DFT results

hybrid DFT (HSE06) predicts that rhombohedral RhBO3 in R-3c, #167 has a calculated smallest valence-to-conduction band separation at the same k-point of 3.23 eV.
r²SCAN+rVV10 gives trigonal Ca2MgTe3 in P-3m1, #164 a calculated smallest valence-to-conduction band separation at the same k-point of 2.89 eV.